Computed values

pristine Ru(0001) compared to a-HfO2 with a surface OH density of 6.7 per nm², initial uptake of tetrakis(dimethylamido)hafnium after the inhibitor trimethoxy(propyl)silane (100 Pa; a full layer wherever it stays), under 10 Pa of precursor / transition-state theory on optB88-vdW//r²SCAN+rVV10 (no better than guessing on published processes) (remark: r2SCAN+rVV10 missed its lab check on sticking probabilities; first steps on ideal surfaces, not a film's selectivity; one patch of a glass that a learned potential made; the limits are for a further step that takes 1 s or no time; this approach missed its lab check on selectivity; uptake on Ru(0001) may be too high) / lower limit of log10 of the uptake rate on Ru(0001) over that on HfO2 (150 °C): -2.4 / upper limit of log10 of the uptake rate on Ru(0001) over that on HfO2 (150 °C): 7.9